Computed values

We ran PBEsol on HSE06 geometries on a pair made of substitutional Ga on the Hf site and substitutional W on the Hf site in ordered Hf0.5Zr0.5O2 (#7) (polar orthorhombic phase, Hf and Zr in alternate (001) planes, charge -2, spin 3/2, about C1 symmetry, nucleus: Hf with 7 O at 2.04 to 2.26 Å, 3.43 Å from the atom with the most spin) and found that its Voronoi spin population of the atom is 0.013 electrons.

We ran r2SCAN molecular dynamics on the P primary knock-on atom (PKA) in InP (#216) (PKA bonded to 4 In, 144-atom supercell, T = 0 K, recoil about 3° off [110] and 33° from the direction to a bonded neighbor, impact parameter 0.2 Å with the P atom 4.2 Å ahead) (remark: not checked against measurements; may be off, as a trajectory didn't conserve energy well; from the kinematics of one head-on collision with a free atom) and found that its kinematic threshold energy Eth of incident H ions for any lasting lattice damage is 134 eV, its kinematic threshold energy Eth of incident He ions for any lasting lattice damage is 40.5 eV, its kinematic threshold energy Eth of incident B ions for any lasting lattice damage is 21.4 eV, its kinematic threshold energy Eth of incident F ions for any lasting lattice damage is 17.4 eV, its kinematic threshold energy Eth of incident Ar ions for any lasting lattice damage is 16.7 eV and its kinematic threshold energy Eth of incident As ions for any lasting lattice damage is 19.8 eV.

When the band of the antisymmetric Hf-O stretch of O bonded to four Hf (mixed with the antisymmetric Hf-O stretch of O bonded to three Hf; one mode per cell) at the reacting site after the step HfCl4 → HfCl3* + Cl* on HfO2(-111) (monoclinic, clean surface) (computational cell 1.3 nm² in area) is calculated with DFT (PBEsol) (remark: the product may have lower forms), the mean bond distance of the stretching bonds is 2.231 Å.

We ran LAK + Landauer transport on Ta impurity at the Σ27 (115)/[1-10] symmetric tilt grain boundary in fcc Cu (Cu-site substitution, solute areal density 1.0 nm⁻²) (remark: the same calculation in r2SCAN missed its lab check on pure metals' clean boundaries; may depend on the cell's size; may not be converged; the boundary changed form in its last relaxation) and found that its change in specific resistance relative to the clean grain boundary is 0.22 fΩ m², its RA is 0.345 fΩ m², its mean reflection coefficient for electrons is 28.0 % and its ballistic Landauer conductance per unit area is 0.8114 ×10¹⁵ S/m².

We ran LDA on r2SCAN+rVV10 geometries on a short-circuited NbN(111)/HfO2(001)/NbN(111) capacitor with a polar Pca2_1 film and Nb-terminated electrodes (d = 8 cation planes, B1-phase NbN strained to be commensurate with the film, one domain, abrupt junctions, P referred to the cubic fluorite parent phase) (remark: the same calculation in r2SCAN+rVV10 missed its lab check; includes any change in the interface's bonding) and found that its ΔφBn on switching P from pointing toward the electrode to pointing away from it is -0.81 eV.

We ran RPBE on a single Ag adatom at a close-packed step on vicinal Al(100) and found that its energy at the lower step edge relative to the terrace is -0.112 eV.

When a missing W atom in 2H-WSe2 (#194) (total magnetization (μB): 2 for q = 0, 3 for q = -1, metastable minimum for q = 0) is calculated with HSE06 hybrid DFT (remark: the spin is unsure; such values missed their lab check), the Franck–Condon relaxation energy in charge state 0 after a vertical transition from charge state -1 is 0.10 eV, the dimensionless Huang–Rhys coupling constant S for the defect relaxing in charge state 0 from its charge -1 geometry is 11, the effective vibrational quantum ħΩ at charge 0 along the generalized coordinate Q between charge states 0 and -1 is 9 meV, the Franck–Condon relaxation energy in charge state -1 after a vertical transition from charge state 0 is 0.10 eV, the dimensionless Huang–Rhys coupling constant S for the defect relaxing in charge state -1 from its charge 0 geometry is 11 and the effective vibrational quantum ħΩ at charge -1 along the generalized coordinate Q between charge states 0 and -1 is 9 meV.

We ran r2SCAN with half a core hole on an O atom (neighbours Ga at 1.89 Å (which has 5 O), Ga at 1.89 Å (5 O), In at 2.17 Å (6 O)) in amorphous ternary oxide containing indium and gallium in a mole ratio of 1 to 1 (defect-free, melt-quenched sample 8, broadened by 1 eV, energy scale aligned to the experimental peak of ZnO) (remark: such values missed their lab check; a learned potential made the glass) and found that its O K-edge absorption onset at a cross section of 0.25 Mb is 531.76 eV, its centre of gravity of the oxygen K-edge X-ray absorption spectrum over 528–548 eV is 539.22 eV, its oxygen K-edge absorption peak energy (1st of 3 peaks) is 533.5 eV, its position of the 2nd of 3 oxygen K-edge absorption peaks is 536.7 eV and its photon energy at the 3rd of 3 O K-edge absorption maxima is 541.2 eV.

We ran r2SCAN meta-GGA on an interstitial H atom in fluorite CaF2 (charge +1, D2h symmetry, atom: the defect's H, with 2 F and 2 Ca as neighbours) and found that its H...F separation to the closest acceptor toward which the F-H bond is directed is 1.13 Å, its R(F···F) to the nearest acceptor faced by the F–H group is 2.25 Å and its F-H···F angle to the nearest acceptor that the F-H bond points toward is 180 deg.

We ran PBEsol at r2SCAN's lattice on a pair made of substitutional Cl on the C site and an interstitial O atom in 4H-SiC (4H polytype, charge +1, Cs symmetry, local vibrational mode: the only one, an asymmetric Si-O-Si stretch) (remark: the structure may be metastable in r2SCAN; may depend on the cell's size and k-points) and found that its wave number within the harmonic approximation is 1053 cm-1.

When an O atom (bonded to 2 Ga and 2 Zn at 1.84 to 2.34 Å) in amorphous InGaZnO_x (In/Ga/Zn molar ratio 2/3/1) (pristine structure from quench run 3) is calculated with r2SCAN meta-GGA (remark: such values missed their lab check; a learned potential made the glass), the ¹⁷O NMR quadrupolar coupling parameter C_Q is -3.29 MHz and the asymmetry parameter η of the electric field gradient tensor is 0.71.

We ran rev-vdW-DF2 on an ordered monolayer of the sulfonic acid C10H5F17O3S (R-SO3H → RSO3* + H*, R = 1H,1H,2H,2H-perfluorodecyl, H* on a surface anion) on pristine (10-10) face of AlN (2.59 molecules/nm², 2 per cell) (remark: this kind of calculation missed its lab check; such changes were mostly too negative) and found that its vacuum level shift ΔE_vac on coating, excluding band bending is 0.23 eV.

We ran HSE06 hybrid DFT on a pair made of substitutional Te and substitutional Zn in c-Si (charge-state-specific ground-state geometry) and found that its P_min (q = +1, EF at VBM), lowest principal value of the elastic dipole tensor Pij (P > 0 for expansion) is 5.1 eV, its middle of the three eigenvalues of the elastic dipole P, charge state q = +1, Fermi level pinned at the VBM, P > 0 for expansion is 10.7 eV and its P_max(q = +1, EF = E_VBM), largest eigenvalue of the elastic dipole tensor (positive = expansion) is 12.2 eV.

When a pair made of substitutional Ca on the Y site and substitutional F on the O site in cubic Y2O3 (charge +1, spin 1/2, on the Y site with 6 O at a mean 2.28 Å, about C1 symmetry, nucleus: Ca with 5 O at 2.28 to 2.48 Å and 1 F at 2.43 Å, part of the defect, 2.48 Å from the atom with the most spin) is calculated with HSE06 hybrid DFT (remark: the isotropic part lacks core polarization), the a_iso for calcium-43 is 1.09 MHz and the anisotropic ⁴³Ca hyperfine constant b (A∥ = a + 2b) is -0.52 MHz.

We ran r2SCAN on HSE06 geometries on a pair made of substitutional Ge on the Si site and an interstitial Cu atom in alpha-quartz SiO2 (#154) (charge +2, spin 1/2, about C1 symmetry, nucleus: O with 2 Si at 1.65 to 1.67 Å and 1 Cu at 2.24 Å, 2.24 Å from the atom with the most spin) (remark: in a test radical the isotropic part was over 25% off the all-electron value) and found that its isotropic ¹⁷O hyperfine constant A_iso is -22.9 MHz and its ¹⁷O anisotropic hfi parameter (A∥ − a)/2 is -8.45 MHz.

We ran HISS on a V_O–NH complex near the o-HfO2(100)/a-SiO2 interface (located 0.3 Å inside the orthorhombic HfO2 layer from interface 1) (remark: one site in one model; a metastable level in HSE06; the same calculation in HSE06 missed its lab check) and found that its (+1/0) charge transition level above the VBM of orthorhombic HfO2 is 1.62 eV.

We ran r2SCAN meta-GGA on substitutional Ni on the B site in zinc-blende BAs (μ_tot(q = -1) = 2 μB, μ_tot(q = -2) = 1 μB) (remark: such values missed their lab check) and found that its Franck–Condon relaxation energy in charge state -1 after a vertical transition from charge state -2 is 0.15 eV, its dimensionless Huang–Rhys coupling constant S for the defect relaxing in charge state -1 from its charge -2 geometry is 7.1, its effective vibrational quantum ħΩ at charge -1 along the generalized coordinate Q between charge states -1 and -2 is 20 meV, its Franck–Condon relaxation energy in charge state -2 after a vertical transition from charge state -1 is 0.13 eV, its dimensionless Huang–Rhys coupling constant S for the defect relaxing in charge state -2 from its charge -1 geometry is 6.4 and its effective vibrational quantum ħΩ at charge -2 along the generalized coordinate Q between charge states -1 and -2 is 20 meV.

We ran rev-vdW-DF2 on interstitial H in the Ru(10-10) subsurface (weakest-bound of 7 H_ads per cell (10.1 nm⁻²) taken to its lowest-energy H_sub site ≤ 2.15 Å deep, the rest remaining H_ads) and found that its magnitude of the largest host-atom displacement from all H in the simulation cell is 0.13 Å and its lattice distortion energy of the host per cell, induced by all H atoms together is 0.31 eV.

We ran PBEsol ΔSCF on r2SCAN+rVV10 geometries on a surface Al atom (bonded to 5 O; 2.4 Å below the adsorbate-free surface's top heavy atom) beside intact adsorbed ZrCl4 on clean amorphous Al2O3 surface (surface coverage 0.90 nm⁻²) (remark: its lab check passed, but had no case like this; one small patch, and a learned potential made the glass; at best metastable, as a reacted form is lower) and found that its XPS chemical shift of Al 2p3/2 from the substrate component is 0.26 eV.

When a short-circuited RuAl(110)/wurtzite AlN(0001)/RuAl(110) capacitor (8 cation planes thick, CsCl-type RuAl strained to fit the film, abrupt single-domain model, polarized from bottom to top, with one N moved from the film's outermost layer into the electrode at the top interface, one per 83 Å², neutral cell) is calculated with LDA on r2SCAN+rVV10 geometries (remark: not checked against measurements; the electrode is strained by up to 6.2%; an electrode reconstructed), the film-to-electrode N transfer energy ΔE is 2.51 eV.

When an O atom (bonded to 2 Ga and 1 Zn; 3.44 Å from the defect) at interstitial H (charge +1; as a hydroxyl; nearest metals Zn at 2.4 Å, Zn at 2.4 Å, Zn at 2.4 Å, Zn at 2.7 Å and Ga at 2.7 Å) in amorphous ternary oxide containing gallium and zinc in a mole ratio of 1 to 1 is calculated with HSE06 on r2SCAN geometries (remark: such values missed their lab check; a learned potential made the glass), the ¹⁷O NMR quadrupolar coupling parameter C_Q is 5.88 MHz.

We ran rev-vdW-DF2 on an ordered monolayer of the alkyne C20H38 (R-C≡CH → RCC* + ½ H2, R = octadecyl) on bare Ag(111) (4.63 molecules per nm², 1 per cell) (remark: this kind of calculation missed its lab check; such tilts were far too large) and found that its polar angle of the tail axis measured from the substrate normal is 38 deg.

When a Zn atom (bonded to 5 O at 1.99 to 2.27 Å) in amorphous In-Zn oxide (In:Zn = 2:1) (defect-free, quenched sample 4) is calculated with r2SCAN meta-GGA (remark: such values missed their lab check; a learned potential made the glass), the nuclear quadrupole coupling constant C_Q of ⁶⁷Zn is 14.2 MHz and the asymmetry parameter η of the electric field gradient tensor is 0.32.

When missing O atom near the interface of a HfO2 film on GaAs(110) (distance into GaAs from interface 1 of 0.0 Å, interface 1 being the upper (110) face of GaAs against HfO2, neighbours 1 Ga + 1 Hf) is calculated with HSE06 hybrid DFT (remark: one site in one model; a metastable level; this method missed its lab check; includes rebonding), the vertical charge transition level above the GaAs VBM (charge 0 → -1) is 1.71 eV, the structural relaxation energy after vertical charging, q = 0 to q = -1 is 0.47 eV, the vertical charge transition level above the GaAs VBM (charge -1 → 0) is 0.26 eV, the structural relaxation energy after vertical charging, q = -1 to q = 0 is 0.98 eV and the mass-weighted displacement ΔQ between charge states 0 and -1 is 10.9 amu^½ Å.

We ran HSE06 hybrid DFT on an O atom (bonded to 2 Si at 1.61 to 1.65 Å with an angle of 145°; 4.0 Å from the defect's centre; 0.4 Å into the amorphous SiO2 from the interface) at interstitial O (charge 0; 2.0 Å into the Si from the interface) in a stack of SiO2 on (110) silicon (remark: one small model of the interface) and found that its IAO atomic charge of oxygen in the electronic ground state is -0.90 e.

We ran LC-ωPBE-D3(BJ)/SMD//B3LYP-D4 on NH3-promoted Si–N hydrolysis of the silicon nitride model cluster Si(NHSiH3)2(NH2)-NH2 in water (plus 3 explicit H2O, etchant conc. 1 M, proceeding associatively) (remark: this method missed its lab check; ωB97M-V's Si-N barriers are far below those from measured etch rates) and found that its Gibbs energy of activation at 25 °C taken as the largest increase from the reactants or any preceding minimum is 67.0 kJ/mol and its log₁₀(k_TST/s⁻¹) per bond (25 °C, [etchant] = 1 M) is 1.1.

We ran r2SCAN meta-GGA on a Ga atom (bonded to 4 O; to 5 O without the defect; 3.94 Å from the defect) at interstitial H (charge -1; as a hydroxyl; nearest metals Ga at 2.4 Å, Ga at 2.5 Å, Ga at 2.9 Å, Ga at 3.0 Å and Ga at 3.2 Å) in amorphous Ga-Zn oxide (Ga:Zn = 5:1) (remark: such values missed their lab check; a learned potential made the glass; metals trap two of the electrons; includes a lasting rearrangement of the glass) and found that its ⁷¹Ga quadrupole coupling constant (C_Q) is 22.6 MHz and its asymmetry parameter η of the electric field gradient tensor is 0.47.

We ran r2SCAN meta-GGA on a Ga atom (neighbours O at 1.83, 1.83 and 1.84 Å; H at 1.60 Å; nearest metal Ga at 3.10 Å; 1.6 Å from the defect) at an O vacancy holding one H (charge +1; as H on metal; the missing O was bonded to 1 In and 2 Ga; nearest metals Ga at 1.7 Å, In at 2.0 Å, Ga at 2.6 Å, Ga at 3.3 Å and In at 3.4 Å) in amorphous ternary oxide containing indium and gallium in a mole ratio of 1 to 2 (remark: not checked against measurements; a learned potential made the glass; without the cell's charged background, about 0.2 eV higher per unit of positive charge; with the core hole its sign may differ) and found that its ΔEB(Ga 1s, initial state) with respect to the pristine-film Ga average is 0.32 eV and its initial-state gallium 1s core-electron binding energy minus that of the same atom without the defect is 0.44 eV.

When a Si dangling bond (backed by three Si, a centre of the Pb family) near the interface of SiO2/Si0.75Ge0.25(110) strained to Si (0.9 Å into the Si0.75Ge0.25 from interface 1, total charge 0, reaction: Si-H + H2O → Si-OH + H2) is calculated with RPBE (remark: one path at one site in one model; not checked against measurements), the relative energy of the initial configuration (zero: neutral passivated defect alone + gaseous H2O) is 0.39 eV, the saddle-point energy measured from the neutral passivated site and a gas-phase H2O molecule at infinite separation is 1.88 eV and the final-state energy relative to the isolated neutral passivated site and gas-phase H2O is 0.05 eV.

We ran HSE06 hybrid DFT on a pair made of substitutional Na on the Mg site and substitutional Na on the Mg site in rock-salt MgO (charge-state-specific ground-state geometry) (remark: the supercell may bias an open shell's anisotropy; not checked against measurements) and found that its P_min (q = -1, EF at VBM), lowest principal value of the elastic dipole tensor Pij (P > 0 for expansion) is 9.3 eV, its middle of the three eigenvalues of the elastic dipole P, charge state q = -1, Fermi level pinned at the VBM, P > 0 for expansion is 12.9 eV and its P_max(q = -1, EF = E_VBM), largest eigenvalue of the elastic dipole tensor (positive = expansion) is 13.9 eV.

When the reaction O-H* + Ti(OtBu)4 → O-Ti(OtBu)3* + tBuOH (first ligand exchange) on anatase TiO2(001) surface hydroxylated with 4.7 singly coordinated (terminal) OH per nm² (slab model with a 1.28 nm² lateral cell) is calculated with r2SCAN+rVV10, the new Ti-O bond length in the product is 1.89 Å.

When an extra Sc atom in OSG (SiCOH) with a methyl group on every Si (q = +2 e, Fermi level in mid-gap, arithmetic mean over the global-minimum sites of the cells) is calculated with r2SCAN+rVV10 on r2SCAN geometries (remark: not checked against measurements; the glass is a bond-switching model), the solution energy relative to bulk Sc is 0.91 eV and the dissolution energy with respect to a free Sc atom is -3.28 eV.